Computed values

| Formula | Space group | Method | Remark | Formation energy [eV/atom] |
|---|---|---|---|---|
| SnGeS$_2$ | P1 | PET-OMat-S (machine-learned potential) | doubtful: it includes the strain energy of another functional's geometry | -0.4 |